Simulation summary

## surface obtained by adding 4.6 Br atoms per nm² to bare Cu(111), recoil ejection of CuBr from the surface, whole CuBr group kicked away from the surface along its normal, ligands shared with neighbours included, 9 Cu-Cu and 2 Br-Cu surface bonds, Cu 2.02 Å below the topmost atom, 0.66 nm² slab cell at 0 K, single trajectory, 5.127 eV recoil
r²SCAN molecular dynamics results
force pulling the CuBr back (at 234.66 fs): 0.62 eV/Å
force pulling the CuBr back (at 342.28 fs): 0.15 eV/Å